DFT results

| compound | symmetry | system | theory | remark | result | measured |
|---|---|---|---|---|---|---|
| MgCd3S3Te | Cm | - | r²SCAN+D4 | - | computed widest gap near the Fermi level 1.066 eV; computed gap between filled and empty levels 1.066 eV | - |
| Sc2PtPd | Fm-3m | - | HSE06 | doubtful: it includes the strain energy of another functional's geometry | formation energy -1.2 eV/atom | - |
| ordered MoS₁.₅Se₀.₅ | Pmc2₁ | neutral antisite Se on the S sublattice (site 2 of 3), pure-element reservoirs, 24-atom supercell | r²SCAN+D3(BJ) | - | formation energy 0.5 eV | - |
| Cu₂O (cuprous oxide) | Cmcm | (100) surface, 7.4 Å thick film | HSE06 | - | ionization potential 6.0 eV | Cu2O (Pn-3m): ionisation energy = 5.15 eV (photoemission threshold) |